Computed values

Crystal, Space group, Case, Theory, Computed band-gap energy [eV]
Mo3Cr2C2N3, I4mm, -, PBEsol+DMFT, 0.0
TaMo2Si2C5, P3m1, -, MVS, 0.0
Ca8Co, Fm-3m, -0.75% [110] uniaxial strain, HSE06, 0.0
HfZrTiRuN4, P2/m, +1.5% biaxial strain parallel to (001), r²SCAN, 0.0
Pt2CoNiGe2, P-4m2, -, HSE06, 0.0
Pt3Rh2Al, Cmmm, -, HISS, 0.0
magnetite (Fe3O4), Fd-3m, -, r²SCAN, 0.0
Na2ZnSnSe4, I-42m, "I-42m ordered phase, 33% dissimilar pairs", HSE06, 1.1